DFT results

* α-cristobalite SiO2(101) with 4.9 single silanols per nm², O atom (in C4H12NO3Si; bonded to O and Si) of the adsorbed product of the step O-SiH2(NHtBu)* + O3 → O-SiH(NHtBu)(OOOH)* (earlier: SiH2(NHtBu)2 binds at O-H and loses NHtBu as tBuNH2), coverage 0.61 per nm²: r2SCAN ΔSCF on r2SCAN+rVV10 geometries (remark: not checked against measurements; the product may have lower forms) ΔBE_initial(O 1s) vs O bonded to O in gas-phase O₃ -1.33 eV
* F/NH-terminated a-Si₃N₄ (4.3 F/nm², 4.3 NH/nm²), etch step (*N)2(*NH)SiF + H2O(g) → (*N)(*NH)SiF(OH) + *NH (H2O breaking the Si-N back bond (to *N)), reacting Si: initial d(Si-F) = 1.59 Å, d(Si-N) = 1.69, 1.80, 1.84 Å, 1.84 Å bond broken, 1.16 nm² supercell: transition-state theory on rev-vdW-DF2//r2SCAN+rVV10 (remark: r2SCAN+rVV10 missed its lab check on barriers; its edge-sharing tetrahedra may be unusually reactive; one patch of a glass that a learned potential made; one site of one small amorphous model; the surface is metastable, as it has a lower form) log₁₀[r(1 Torr, 25 °C)/s⁻¹] for reaction from the gas phase (r per free site) -11.3, log₁₀[r(1 Torr, 250 °C)/s⁻¹] for reaction from the gas phase (r per free site) -5.8, log₁₀[r(1 Torr, 600 °C)/s⁻¹] for reaction from the gas phase (r per free site) -2.7, log10 k (k in s⁻¹, reaction from the adsorbed state, 25 °C) -9.6, log10 k (k in s⁻¹, reaction from the adsorbed state, 250 °C) -0.3, log10 k (k in s⁻¹, reaction from the adsorbed state, 600 °C) 4.6
* (1̄11) HfF₄, reaction Hf(CH3)2* + 2 F* → Hf vacancy + HfF2(CH3)2(g) at a top Hf atom (originally bonded to 6 F), lateral cell area of 1.78 nm²: HSE06-D3(BJ)//r2SCAN+rVV10 (remark: not checked against measurements) energy change on desorption of the etch product 2.64 eV
* α-aluminum(III) oxide (#167), Ca substituting for Al complexed with Si substituting for Al, charge 0, atom: Si with 6 O at 1.81 to 1.83 Å, part of the defect: HSE06 ΔSCF on r2SCAN geometries (remark: such values missed their lab check; the frozen core may make Si's shifts 10 to 20% too large) Si 2p core-level shift with respect to Si_Al in the +1 charge state -0.58 eV
* uncoated GaN(101̄0) substrate, ordered monolayer of the carboxylic acid C13H26O2 (R-COOH → RCOO* + H*, R = dodecyl, H* on a surface anion), 2.43 molecules/nm², 2 per cell: r2SCAN+rVV10 on rev-vdW-DF2 geometries (remark: this kind of calculation missed its lab check; such changes were mostly too negative) coating-induced vacuum level shift without band bending -1.05 eV
* cleavage of the Si–O bond in the Ga silicate model cluster Si(OH)₃-OGa(OH)₂(H₂O) by aqueous HF₂⁻, microsolvated by 3 extra waters, 1 mol/L etchant, associative route: ωB97M-V/SMD//B3LYP-D4 (remark: this method missed its lab check; includes the metal's uptake of water; the metal may hold too few waters; forms with a further bridge, which can be much lower, were left out) ΔE_elec of the reactant complex vs. separated reactants -108.9 kJ mol⁻¹
* dissociation of adsorbed HI into H and I on the mixed Co/Si-terminated (100) surface of CoSi at a precoverage of 6.0 I per nm², simulation cell of 1.17 nm² in the surface plane: harmonic transition-state theory on rev-vdW-DF2 (remark: this method missed its lab check on clean surfaces' barriers) log10(kf/s⁻¹) at 200 °C 6.4, log10(kf/s⁻¹) at 300 °C 7.5, log10(kf/s⁻¹) at 400 °C 8.3, log10 of the reverse reaction rate per site in s⁻¹ at unit coverages and 300 °C 7.3, log10 of the reactive sticking coefficient at 300 °C, neglecting site blocking by the layer -4.7
* CH₂CHCCH₂ adsorbed on Mo(110) already carrying 8.0 O adatoms per square nanometre, simulation cell of 1.12 nm² in the surface plane: rev-vdW-DF2 (remark: the layer rearranges into a higher form than its reference, and a lower one may exist) minimum bond length from adsorbed-species carbon to surface molybdenum 2.11 angstrom, minimum bond length from adsorbed-species hydrogen to surface molybdenum 2.06 angstrom, maximum C–H bond distance in the adsorbate 1.17 angstrom, maximum C–C bond distance in the adsorbate 1.49 angstrom
* (101̄4) CoCl₂ with one additional CoCl₂ unit, reaction Co(THF)* + 2 Cl* → CoCl2(THF)(g) at the added Co atom (originally bonded to 4 Cl), lateral cell area of 1.49 nm²: HSE06-D3(BJ)//r2SCAN+rVV10 (remark: not checked against measurements) energy change on desorption of the etch product 1.69 eV
* amorphous multicomponent oxide with In, Ga and Zn cations in a mole ratio of 3:2:1, O atom (bonded to 3 In; 3.20 Å from the defect) at interstitial H (charge +1; as a hydroxyl; nearest metals In at 2.5 Å, In at 2.5 Å, In at 2.6 Å, In at 3.1 Å and Ga at 3.3 Å): DFT-r2SCAN (remark: not checked against measurements; a learned potential made the glass; without the cell's charged background, about 0.2 eV higher per unit of positive charge; with the core hole its sign may differ) initial-state contribution to the O 1s binding energy shift from the average over O atoms in the defect-free film -0.14 eV, initial-state O 1s core-level binding energy shift relative to the same atom in the defect-free structure 0.34 eV
* Si DB backed by three Si atoms near the Si(001)/SiO₂ interface, 0.7 Å into the Si from interface 2, total charge 0, reaction: Si-H + H2O → Si-OH + H2: DFT-r2SCAN (remark: one path at one site in one model; not checked against measurements) forward activation energy 1.65 eV, back-reaction barrier, Eb,rev 1.84 eV, reaction energy, ΔE -0.19 eV
* neutral aqueous hydrolysis of Si(GeH₃)(OH)₂–GeH₃ (a cluster mimicking SiGe) at the Si–Ge bond, 2 additional explicit water molecules, pure water, associative mechanism: B3LYP-D4/C-PCM (remark: this method missed its lab check; ωB97M-V's barriers for Ge and SiGe are far above those from measured etch rates) Gibbs energy change at 25 °C on going from the structure at the foot of the ωB97M-V barrier to the one at its top 75.1 kJ mol⁻¹
* the aqueous cleavage of the Si-Si bond of Si(NH2)3-SiH3 (a cluster model of silicon-rich nitride) by HF2⁻, 3 further explicit waters, etchant at 1 mol/L, associative path: r2SCAN-D4/SMD//B3LYP-D4 (remark: this method missed its lab check) Gibbs free energy of intermediate 3 (bond cleaved, new group on the central atom) relative to the separated reactants at 25 °C -41.2 kJ mol⁻¹, free energy of the H-transfer transition state TS4 relative to the isolated reactants at 25 °C -24.6 kJ mol⁻¹, relative free energy of the product complex (PC) at 25 °C, with the sum of the isolated reactants set to zero -128.3 kJ mol⁻¹
* cubic scandium sesquioxide (#206), F substituting for O complexed with a Sc vacancy, charge -2, on the Sc site with 6 O at 2.12 Å, atom: F with 3 Sc at 2.11 to 2.24 Å and 2 O at 2.63 to 2.65 Å, part of the defect: HSE06 ΔSCF on r2SCAN geometries (remark: such values missed their lab check, which had only other elements) F 1s core-level shift with respect to F_O in the +1 charge state -1.42 eV
* C₂H₅ adsorbed on Ru(0001) precovered with hexafluoroacetylacetonate at 1.3 per nm², 1.59 nm² cell, hfac: hexafluoroacetylacetonate: optB88-vdW//rev-vdW-DF2 (remark: the same calculation in rev-vdW-DF2 missed its lab check on clean surfaces; the clean surface's cell may differ in width) adsorption energy difference from the bare surface (positive if weaker) -0.18 eV
* substitutional Ti on the Al site at the 180° domain wall lying in the (101̄0) plane of wurtzite AlN, zigzag-type IDB*, defect charge state +1, defect coverage of one per 185 Å² of wall: r2SCAN+rVV10 smallest Ti bond length, most stable domain-wall configuration 1.90 angstrom, Bader charge on Ti at the lowest-energy domain-wall site 2.06 e, minimum Ti bond length in the lower-energy domain 1.91 angstrom, Bader charge on Ti in the energetically favoured domain 2.05 e